Calculated properties

[r²SCAN] V deposited on amorphous HfSiO4 (remark: a learned potential made the glass): workfunction of the detached gate metal = 3.777 eV, rigid work of separation = 2.350 J m-2
[r²SCAN] crystalline TiVN2 deposited on amorphous HfO2, with 4.5 O/nm² at the interface (remark: a learned potential made the glass): workfunction of the detached gate metal = 6.070 eV
[r²SCAN] Co3Ti on amorphous Al2O3 (remark: a learned potential made the glass): workfunction of the detached gate metal = 3.851 eV, rigid work of separation = 2.229 J m-2
[r²SCAN] Pt3Ta deposited on amorphous HfSiO4 (remark: a learned potential made the glass): workfunction of the detached gate metal = 4.830 eV, rigid work of separation = 0.964 J m-2
[r²SCAN] crystalline Mo3YC4 deposited on amorphous ZrO2, with 2 O/nm² at the interface (remark: a learned potential made the glass): workfunction of the detached gate metal = 4.129 eV, rigid work of separation = 3.437 J m-2
[r²SCAN] Mo3Ca on amorphous HfO2 (remark: a learned potential made the glass): workfunction of the detached gate metal = 2.842 eV, rigid work of separation = 2.627 J m-2
[r²SCAN] BiMn deposited on amorphous ZrO2 (remark: a learned potential made the glass): workfunction of the detached gate metal = 4.029 eV, rigid work of separation = 0.312 J m-2
[r²SCAN] crystalline Mo3NbN4 deposited on amorphous Al2O3, with 7 O/nm² at the interface (remark: a learned potential made the glass): workfunction of the detached gate metal = 4.860 eV
[r²SCAN] crystalline Pt3Al on amorphous HfO2 with 2 O/nm² between them (remark: a learned potential made the glass): workfunction of the detached gate metal = 5.508 eV, rigid work of separation = 2.602 J m-2
[r²SCAN] Mo3Al deposited on amorphous ZrO2 (remark: a learned potential made the glass): workfunction of the detached gate metal = 4.095 eV, rigid work of separation = 2.457 J m-2
[r²SCAN] crystalline Hf3Pb deposited on amorphous ZrO2 (remark: a learned potential made the glass): workfunction of the detached gate metal = 3.830 eV, rigid work of separation = 4.059 J m-2
[r²SCAN] AlSr on amorphous ZrO2 (remark: a learned potential made the glass): workfunction of the detached gate metal = 2.683 eV, rigid work of separation = 2.371 J m-2
[r²SCAN] Ba3Ru deposited on amorphous Al2O3 (remark: a learned potential made the glass): workfunction of the detached gate metal = 2.286 eV
[r²SCAN] crystalline HfTi deposited on amorphous Al2O3, with 7 O/nm² at the interface (remark: a learned potential made the glass): workfunction of the detached gate metal = 3.885 eV, rigid work of separation = 2.476 J m-2
[r²SCAN] crystalline V3AlN4 deposited on amorphous HfO2, with 4.5 O/nm² at the interface (remark: a learned potential made the glass): workfunction of the detached gate metal = 6.038 eV
[r²SCAN] largely disordered SrTl deposited on amorphous HfO2, with 4.5 O/nm² at the interface (remark: a learned potential made the glass): workfunction of the detached gate metal = 2.966 eV
[r²SCAN] crystalline Pb on amorphous HfO2 (remark: a learned potential made the glass): workfunction of the detached gate metal = 3.821 eV, rigid work of separation = 0.334 J m-2
[r²SCAN] largely disordered RuZr deposited on amorphous HfSiO4, with 7 O/nm² at the interface (remark: a learned potential made the glass): workfunction of the detached gate metal = 3.884 eV
[r²SCAN] crystalline Pt3W deposited on amorphous ZrO2, with 7 O/nm² at the interface (remark: a learned potential made the glass): workfunction of the detached gate metal = 6.451 eV, rigid work of separation = 2.573 J m-2
[r²SCAN] VW deposited on amorphous ZrO2 (remark: a learned potential made the glass): workfunction of the detached gate metal = 4.012 eV, rigid work of separation = 3.537 J m-2
[r²SCAN] Pb3Mo on amorphous Al2O3 (remark: a learned potential made the glass): workfunction of the detached gate metal = 3.889 eV, rigid work of separation = 0.263 J m-2
[r²SCAN] crystalline Ir on amorphous HfO2 with 4.5 O/nm² between them (remark: a learned potential made the glass): workfunction of the detached gate metal = 6.277 eV, rigid work of separation = 1.765 J m-2
[r²SCAN] Rh deposited on amorphous ZrO2 (remark: a learned potential made the glass): workfunction of the detached gate metal = 4.783 eV, rigid work of separation = 1.791 J m-2
[r²SCAN] crystalline ZrAlC2 on amorphous HfO2 with 7 O/nm² between them (remark: a learned potential made the glass): workfunction of the detached gate metal = 5.158 eV
[r²SCAN] OsRu deposited on amorphous HfO2 (remark: a learned potential made the glass): workfunction of the detached gate metal = 4.611 eV, rigid work of separation = 2.113 J m-2
[r²SCAN] Al3Pd deposited on amorphous HfO2 (remark: a learned potential made the glass): workfunction of the detached gate metal = 4.126 eV, rigid work of separation = 2.020 J m-2
[r²SCAN] largely disordered VY deposited on amorphous Al2O3, with 4.5 O/nm² at the interface (remark: a learned potential made the glass): workfunction of the detached gate metal = 3.007 eV
[r²SCAN] crystalline Tc deposited on amorphous HfO2 (remark: a learned potential made the glass): workfunction of the detached gate metal = 4.674 eV, rigid work of separation = 2.354 J m-2
[r²SCAN] CaPt deposited on amorphous HfO2 (remark: a learned potential made the glass): workfunction of the detached gate metal = 2.617 eV, rigid work of separation = 2.386 J m-2
[r²SCAN] LuRu deposited on amorphous Al2O3 (remark: a learned potential made the glass): workfunction of the detached gate metal = 2.905 eV, rigid work of separation = 3.020 J m-2
[r²SCAN] Pb3Nb deposited on amorphous ZrO2 (remark: a learned potential made the glass): workfunction of the detached gate metal = 3.902 eV, rigid work of separation = 0.350 J m-2
[r²SCAN] crystalline Ni3Nb deposited on amorphous Al2O3, with 2 O/nm² at the interface (remark: a learned potential made the glass): workfunction of the detached gate metal = 4.721 eV, rigid work of separation = 2.859 J m-2